Simulation summary

thermal ALD of NiSi on Ni/Si-terminated NiSi(111) from Ni(dmap)2, then Si2Cl6, then H2, doses: 10 Pa for 2 s then 100 Pa for 10 s then 100 Pa for 10 s, with 5 s purges, dmap: 1-dimethylamino-2-propoxide / a mean-field microkinetic model on r2SCAN+rVV10//rev-vdW-DF2 (worse than guessing on published processes) (remark: this model missed its lab check; the precursor already loosens a ligand as it lands; the model has no sink for the precursor's carbon, so any that stays limits growth; saturation is unsure, as dense layers rebuild the surface; self-limited growth, off the film's composition, with solid SiO2 favoured) / net Ni loading per cycle at T = 300 °C 0.95 atoms/nm²
thermal ALD of NiSi2 on Si-terminated NiSi2(111) from Ni(EtCp)2, then SiHCl3, then H2, doses: 10 Pa for 2 s then 100 Pa for 10 s then 100 Pa for 10 s, with 5 s purges / a mean-field microkinetic model on rev-vdW-DF2 (worse than guessing on published processes) (remark: this model missed its lab check; growth from the precursor alone may be false; the model has no sink for the precursor's carbon, so any that stays limits growth; saturation is unsure, as dense layers rebuild the surface; unlimited, CVD-like growth from an endless supply of gas, off the film's composition, with solid C favoured) / net Ni loading per cycle at T = 300 °C 68 atoms/nm² / net Si loading per cycle at T = 300 °C 0.18 atoms/nm²
thermal ALD of Ni on Ni(111) from NiCl2, then N2H4, doses: 10 Pa for 2 s then 100 Pa for 10 s, with 5 s purges / a mean-field microkinetic model on rev-vdW-DF2 (worse than guessing on published processes) (remark: this model missed its lab check; growth may be false or begin too cold, as the functionals may put it too far downhill; saturation is unsure, as dense layers rebuild the surface; no growth of Ni, with solid Ni3N (which is unstable to its elements at 300 °C, and so stands for an impure film) favoured; growth may be false, as a reactant would probably just condense) / net Ni loading per cycle at T = 100 °C 0.00 atoms/nm² / net Ni loading per cycle at T = 200 °C 0.089 atoms/nm²